First-principles data

With M05-2X, we obtain for InAl3P3Sb in Amm2 (on the lattice of GaAl3P3Sb) a calculated Eg (direct) of 2.696 eV.

With revM06, we obtain for cubic Na3Sb in Fm-3m a calculated Eg (direct) of 2.675 eV. Experiment gives Na3Sb (α, P63/mmc) a band gap of 1.1 eV.

With HISS, we obtain for TlYTe2 in R3m, No. 160 (on the lattice of TlBiTe2) a calculated Eg (direct) of 2.574 eV.

Calculations on PbFCl-type SrFBr with GLLB-SC yield a calculated Eg (direct) of 8.899 eV.

With vdW-DF-cx, we obtain for Hf3GeO8 in Pmmm a calculated Eg (direct) of 1.366 eV.

With PBE0, we obtain for CaMg5Bi4 in P-3m1, No. 164 a calculated Eg (direct) of 1.191 eV.

With GW (G0W0 from HSE06), we obtain for calcium metagermanate perovskite in Pnma, No. 62 a calculated Eg (direct) of 5.048 eV.

Calculations on Ge2ZrTiO8 in Cmm2, No. 35 with mBEEF yield a calculated Eg (direct) of 2.415 eV.

Calculations on AlBN2 in P-4m2, No. 115 (+2% biaxial strain in the (001) plane) with HSE06 yield a calculated Eg (direct) of 4.318 eV.

With WC, we obtain for K2Au2Se3S in Amm2 (on the lattice of Rb2Au2Se3S) a calculated Eg (direct) of 1.178 eV.

Calculations on ordered Ga0.5Al0.5As in P21/m, No. 11 with PBEsol yield a calculated Eg (direct) of 0.317 eV.

With RS-DDH, we obtain for Al3P2As in P63mc a calculated Eg (direct) of 2.859 eV.

Calculations on KLiTe in Pnma, No. 62 with HISS yield a calculated Eg (direct) of 3.709 eV.

Calculations on Sc4GaB3O12 in P-1, No. 2 with PBEsol yield a calculated Eg (direct) of 3.537 eV.

Calculations on Cd2HgZnTe4 in R3m, No. 160 with HSE06 yield a calculated Eg (direct) of 1.034 eV.

With M06-HF, we obtain for CaCd2Sb2 in P-3m1 (at 8 GPa) a calculated Eg (direct) of 5.808 eV.